Zr–O bond cleavage in Zr(OH)₃-OZr(OH)₃ (a cluster model of ZrO₂) by F⁻ in aqueous solution, 3 extra explicit H2O, [etchant] = 1 M, incoming ligand coordinates to the metal first by ωB97M-V/SMD//B3LYP-D4 (remark: this method missed its lab check; the metal has fewer neighbors than in many solids, so may react far more easily than its film; the metal may hold too few waters; ωB97M-V's barriers on metals are below measured ones; forms with a further bridge, which can be much lower, were left out) => ΔG‡ at 25 °C (maximum rise in G from the reactants or any prior minimum) 53.6 kJ mol⁻¹
α-cristobalite SiO2(101) with 4.9 single silanols per nm², reaction Sn-O-H* + ZnEt2 → Sn-O-ZnEt* + C2H6 (next cycle's ligand exchange; following O-H* + SnCl4 → O-SnCl3* + HCl and then O-SnCl3* + H2O → O-SnCl2(OH)* + HCl and then O-SnCl2(OH)* + H2O → O-SnCl(OH)2* + HCl and then O-SnCl(OH)2* + H2O → O-Sn(OH)3* + HCl; the grafted Sn is bonded to one O and one OH of the surface), 1.63 nm² cell by r2SCAN+rVV10 (remark: the starting surface has a lower form) => slab HOMO energy vs. vacuum before reaction -7.86 eV, vacuum-referenced LUMO level of the slab prior to the reaction -2.91 eV, surface-normal dipole of the simulation cell at the TS minus that of the surface before reaction (positive outwards) 0.11 e Å
reaction vtms* → Si(CH3)2(CHCH2)* + CH3* on Al/Cu-terminated η2-CuAl(001) (axes b < c < a), vtms: vinyltrimethylsilane, SiC5H12 by harmonic transition-state theory on optB88-vdW//rev-vdW-DF2 (remark: the same calculation in rev-vdW-DF2 missed its lab check on barriers) => log10 k_f(200 °C) in s⁻¹ -4.2, log10 k_f(300 °C) in s⁻¹ -1.3, log10 k_f(400 °C) in s⁻¹ 0.8, log10 of the backward rate constant in site⁻¹ s⁻¹ at 300 °C and unit coverages -3.4, log10 of the reactive sticking probability at 300 °C -3.6
HCl + Ge(OH)(OGeH₃)₃ reaction yielding GeH₃(OH) + GeCl(OH)(OGeH₃)₂ in water, 1 mol dm⁻³ in pure water, undissociated forms, no explicit solvent by PBE0-D3(BJ)/SMD//B3LYP-D4 (remark: checked against only a few measurements) => reaction Gibbs energy Δ_rG at 25 °C -36.6 kJ mol⁻¹
clean Pd(111) surface, surface Pd atom (bonded to 9 Pd, and to C of the adsorbate; level with the adsorbate-free surface's top heavy atom; Pd-Pd 2.67 to 2.89 Å, Pd-adsorbate C 2.07 Å) beside intact adsorbed Ru(EtCp)2, 0.95 nm⁻² coverage by r2SCAN ΔSCF on r2SCAN+rVV10 geometries (remark: its lab check passed, but had no case like this; partly dissociated, with a bond stretched by over 18%) => Pd 3d5/2 binding energy (referenced to the Fermi level, calibrated to one measured line) 335.80 eV, Pd 3d5/2 CLS relative to the substrate component 0.72 eV, initial-state term of ΔE_B(Pd 3d5/2) relative to the substrate line 0.27 eV, final-state relaxation term in BE(Pd 3d5/2) − BE(substrate Pd 3d5/2) 0.45 eV
solid Fe(C14H16) (C14H16 has SMILES CC(CCc1ccc[cH-]1)c1ccc[cH-]1), molecular crystal, space group P21/c, 4 formula units per primitive cell by PBE0-D4//rev-vdW-DF2 (remark: the same calculation in rev-vdW-DF2 missed its lab check on differences between like compounds; melting and decomposition are ignored; this method overstates metal-organics' vapor pressures, on average over tenfold) => log₁₀[p_vap(25 °C)/Pa] 1.3, log₁₀[p_vap(75 °C)/Pa] 3.4, log₁₀[p_vap(125 °C)/Pa] 4.9, subl. temp. (VP = 1 mmHg) 316 K
amorphous Ga-Zn-O with Ga:Zn = 5:1, O atom (bonded to 3 Ga at 1.82 to 1.92 Å) (the lower in coupling of 2 such), pristine structure from quench run 4 by LAK on r2SCAN geometries (remark: such values missed their lab check; a learned potential made the glass) => NQCC C_Q for ¹⁷O 4.89 MHz
(111)-oriented germanium in which every top surface atom carries one H atom, etch step (*Ge)GeH2Cl + HF(g) + H2O(g) → *GeH + GeH2ClF(g) + H2O(g) (HF breaking the last Ge-Ge back bond, with H2O as the proton's relay), 1.25 nm² surface cell by HSE06-D3(BJ)//r2SCAN+rVV10 with a ωB97M-V cluster correction (remark: r2SCAN+rVV10 missed its lab check on barriers; a barrierless path may exist) => E_act (adsorbed reactants → TS) 1.63 eV, energy of the transition state with respect to the infinitely separated reactants 0.93 eV, activation energy of the reverse reaction starting from the adsorbed products 1.34 eV
MgAl2O4 spinel [Fd-3m], Pd on Al's site by DFT-HSE06 (remark: less sure for a partly filled d or f shell; the host's gap may be too narrow) => ε(+1/0) − E_v 2.99 eV, E_c − ε(+1/0) 4.20 eV, ε(0/-1) − E_v 3.76 eV, E_c − ε(0/-1) 3.43 eV, ε(-1/-2) − E_v 5.57 eV, E_c − ε(-1/-2) 1.62 eV
O interstitial in 2:1:2 (In:Ga:Zn) amorphous In-Ga-Zn oxide, at a site where it rests at charge 0 as a peroxide ion, with O bonded to Zn at 2.10 Å, In at 2.20 Å, In at 2.23 Å, and O bonded to In at 2.30 Å, In at 2.41 Å, In at 2.44 Å by DFT-HSE06 (remark: a learned potential made the glass; not checked against measurements, and a related check on crystals missed; a single hole may be bound too weakly; one site in one model) => E_c − ε(0/-1) 0.34 eV, E_c − ε(-1/-2) 1.49 eV, ε(0/-1) − E_v 2.06 eV, ε(-1/-2) − E_v 0.91 eV
Bi₃SbTe₆ [R-3m], C_Te, ordered alloy, 6c Wyckoff site, 3-fold Bi coordination, average bond length 3.07 Å, defect-favouring growth limit, μ_C = 0 eV and μ_Te = -0.22 eV referenced to the pure elements by r2SCAN+rVV10 with HSE06 band edges (remark: a lower state may be missing; not checked against measurements) => formation energy E_f of the defect with charge -1 for a Fermi level at the top of the valence band 4.92 eV, formation energy E_f of the defect with charge -2 for a Fermi level at the top of the valence band 5.20 eV, energy of defect formation with the Fermi level at the gap centre 4.50 eV
adsorbed NH₂NH on Ir(111) bearing 1.9 preadsorbed 1,1,1,5,5,5-hexafluoroacetylacetonate (hfac) groups per nm², 1.61 nm² cell, hfac: hexafluoroacetylacetonate by r2SCAN+rVV10//rev-vdW-DF2 (remark: the same calculation in rev-vdW-DF2 missed its lab check on clean surfaces) => formation energy relative to NH₃(g) and H₂(g) 0.01 eV
amorphous In-Ga-O with In:Ga = 1:1, Ga atom (bonded to 4 O; 2.47 Å from the defect) at interstitial H (charge -1; as a hydroxyl; nearest metals Ga at 2.5 Å, In at 2.5 Å, In at 2.7 Å, In at 2.7 Å and In at 2.8 Å) by HSE06 on r2SCAN geometries (remark: such values missed their lab check; a learned potential made the glass; it may ionize in a larger cell; metals trap two of the electrons, and in HSE06 such forms are almost never as stable as charge +1; includes a lasting rearrangement of the glass) => ⁷¹Ga quadrupolar coupling constant C_Q -15.9 MHz
amorphous In-Ga-O with In:Ga = 1:5, O atom (neighbours Ga at 1.84 Å (which has 4 O), In at 2.10 Å (6 O), In at 2.17 Å (5 O)), pristine, quenched model 5, 1 eV broadening, energies calibrated against the measured ZnO peak by r2SCAN with a full core hole (remark: such values missed their lab check; a learned potential made the glass) => leading-edge position of the O K-edge XAS at σ_abs = 0.25 Mb 531.78 eV, O K-edge XAS centroid (528–548 eV) 538.48 eV, X-ray absorption peak energy E_p (O K edge, 1st of 4 peaks) 533.1 eV, energy position of oxygen K-edge XANES peak 2 of 4 535.5 eV, O K-edge photoabsorption peak location (no. 3 of 4) 538.1 eV, location of the 4th of 4 maxima in the O K-edge absorption cross-section 544.1 eV
H-covered Si(100)-(2×1) at 1 ML (one H per dimer atom), reaction Si-H* + Cu(hfac)2 → Si-Cu(hfac)* + Hhfac (ligand exchange on a hydrogen-ended surface), 1.18 nm² surface cell by r2SCAN+rVV10 (remark: crowded by its periodic images) => transition-state interatomic distance of the H–O bond made in the reaction 1.39 Å, transition-state interatomic distance of the Cu–Si bond made in the reaction 2.35 Å, d(Si–H) at the TS (bond cleaved) 1.82 Å, TS bond length of the shorter of the two Cu–O bonds that are cleaved 1.99 Å, R(Cu-O) in the transition-state geometry, longer of the two bonds broken 2.80 Å, lower bound on ν_imag at the transition state 1013 1/cm
boron-doped amorphous silica (4 B per 15 Si, Si₃₀B₈O₇₂ supercell), one N2 molecule, at one cell's bottleneck, in a ring of 8 Si, 2 B and 10 O atoms, centred 1.86 Å from the nearest atom of the undisturbed glass, closest contact N to O 2.54 Å by r2SCAN+rVV10 (remark: not checked against measurements; the glass is a bond-switching model) => percolation barrier for permeation through the glass, measured from the free gas 1.06 eV, activation energy for diffusion, from the most stable site to the top of the easiest path through the glass 1.38 eV, zero-point contribution to the permeation barrier 0.05 eV
N-on-O substitutional defect near the amorphous HfO₂/amorphous InGa₃Zn₂O₈ heterointerface, a-HfO₂ side, 1.9 Å from interface 1, local coordination 3 Hf + 1 Zn by DFT-r2SCAN (remark: one site in one model; a metastable level in HSE06; the same calculation in HSE06 missed its lab check) => thermodynamic charge-state transition energy (0/-1) measured from the valence band top of amorphous InGa₃Zn₂O₈ 1.35 eV
scission of surface-bound Mo(CH₂CHCHCH₂)₂ into surface-bound Mo(CH₂CHCHCH₂) and CH₂CHCHCH₂ on Mo(110) by rev-vdW-DF2 (remark: this method missed its lab check; the barrier may be too low, as DFT didn't follow the whole path; the barrier may be far too high, as the path may not begin at the reactant's lowest pose) => transition-state energy relative to the adsorbed reactant 0.76 eV
RuTi [Pm-3m], vacancy-assisted scandium migration, substitutional on the Ti site, paired with a Ti vacancy, chemical potentials limited by the elemental phases or spontaneous vacancy formation, competing compounds neglected by optB86b-vdW on r2SCAN geometries (remark: the same calculation in r2SCAN missed its lab check; an upper bound; diffusion in real samples may be far faster) => activation energy for diffusion including vacancy formation in the ruthenium-rich limit 4.53 eV, activation energy for diffusion including vacancy formation in the titanium-rich limit 6.06 eV
water attack facilitated by H₃PO₄(aq) on the SiN_x model cluster Si(NHSiH₃)₂(NH₂)-NH₂ with rupture of the Si–N bond, associative attack at 1 molar etchant, with 3 more water molecules included explicitly by LC-ωPBE-D3(BJ)/SMD//B3LYP-D4 (remark: this method missed its lab check; the change with temperature is unreliable; another of the molecules may react from a side branch more easily; ωB97M-V's Si-N barriers are far below those from measured etch rates) => log10 of the reaction rate per bond in 1/s from the Eyring equation at 80 °C with 1 M etchant 5.3, log10 of the reaction rate per bond in 1/s from the Eyring equation at 160 °C with 1 M etchant 6.6
amorphous In-Ga-Zn oxide (In:Ga:Zn = 1:3:6), O atom (bonded to 1 In, 2 Ga and 1 Zn; 3.62 Å from the defect) at interstitial H (charge +1; as a hydroxyl; nearest metals Zn at 2.4 Å, Zn at 2.4 Å, Zn at 2.5 Å, In at 2.8 Å and Ga at 2.8 Å) by DFT-r2SCAN (remark: such values missed their lab check; a learned potential made the glass; includes a lasting rearrangement of the glass) => NQCC C_Q for ¹⁷O 1.78 MHz, quadrupolar asymmetry parameter η_Q 0.80
ZB gallium monoarsenide, B_Ga, electrically neutral by HSE06 (partly with r2SCAN force constants) + T-matrix (remark: not checked against measurements) => frequency of the lowest phonon-scattering resonance, sharp or broad, determined from scattering phase shifts 3.8 THz
C diffusion along the coherent interface of Ir(111) with Ru(0001), coincidence lattice with 1:1 surface cells, θ = 0°, ε(Ru) = 0.5%, 0.5% by DFT-r2SCAN (remark: this method missed its lab check; an idealized interface) => segregation energy referenced to the solute's lowest-energy site in bulk Ir (negative values favor segregation) -0.50 eV
orthorhombic Hf0.5Zr0.5O2 between TiN(111) electrodes, interstitial H (1.8 Å into the orthorhombic Hf0.5Zr0.5O2 from the electrode's outer plane that the polarization points away from; nearest its centre are H at 0.0 Å, Ti at 1.8 Å and Hf at 2.0 Å) in a stack by PBEsol on r2SCAN geometries (remark: atoms' shifts narrowly missed their lab check; one small model of the interface; the stack's own moments are left out) => initial-state O 1s BE with the defect minus that without it, for one atom 2.9 Å from the defect center -0.02 eV, initial-state N 1s BE with the defect minus that without it, for one atom 3.2 Å from the defect center 0.02 eV, initial-state Ti 2p BE with the defect minus that without it, for one atom 3.2 Å from the defect center -0.04 eV, defect-induced Ti 2p XPS binding energy shift in the initial-state approximation, averaged over 2 atoms located 3.4 Å from the center of the defect 0.01 eV, initial-state N 1s BE with the defect minus that without it, for one atom 3.4 Å from the defect center -0.02 eV, initial-state Hf 4f BE with the defect minus that without it, for one atom 3.5 Å from the defect center 0.00 eV